DFT results

We ran PBE on a CoCrSi$_2$(001) slab (space group P2$_1$) (4.6 Å film) and found that its surface energy is 2.09 J/m2.